First-principles data

## (10-1)-oriented BiKNa2O4 surface (space group P2/c, no. 13)
r2SCAN+rVV10 results
semilocal ionisation energy: 5.13 eV
semilocal electron affinity: 3.32 eV

## CPbSc2 MAX phase
r2SCAN meta-GGA results
net moment: 0.00 μB/atom

## Be2CdTe4Zn (space group Pmn21, no. 31)
HSE06 hybrid DFT results
theoretical band gap: 2.41 eV

## Na12BiNb3O16 (space group R3m), (12-32) surface
r2SCAN meta-GGA results
remark: may be polar
surface energy: 0.74 J/m2

## GeTi3 (space group P42/n, no. 86)
r2SCAN meta-GGA results
net moment: 0.00 μB/atom

## HgCd3Te8 (space group R-3)
r2SCAN+rVV10 results
energy of formation: -0.23 eV/atom

## (011)-oriented C2O7S surface (space group C2, no. 5)
r2SCAN+rVV10 results
surface energy: 0.11 J/m2

## B2NiZr (space group Cmcm, no. 63)
r2SCAN meta-GGA results
bulk modulus: 245 GPa

## (110)-oriented Al19Cu6Se32 surface (space group P-42m, no. 111)
r2SCAN meta-GGA results
surface energy: 0.52 J/m2

## calcium dicarbide (space group P-3m1, no. 164)
r2SCAN+rVV10 results
net moment: 0.00 μB/atom

## (110)-oriented ditantalum pentoxide surface (space group C2/m, no. 12)
r2SCAN meta-GGA results
surface energy: 0.78 J/m2

## KHf3TaC3S2 (space group R3m)
r2SCAN meta-GGA results
shear modulus: 99 GPa
Young's modulus: 242 GPa